When Cu2 Sn1 Y2 (Cmmm, No. 65) is calculated with WC (remark: doubtful: it includes the strain energy of another functional's geometry), the heat of formation is -0.53 eV/atom.
We ran r²SCAN+D3(BJ)+SOC on ordered Hg0.5Cd0.5Se (Cm, No. 8) (in the HgCdS2 lattice) and found that its calculated min. direct gap is 0.693 eV.